Simulation summary

At the r2SCAN level, a neutral carbon vacancy in TiMoCN in #143 (36-atom supercell, elemental reference states) shows a formation energy of -0.25 eV.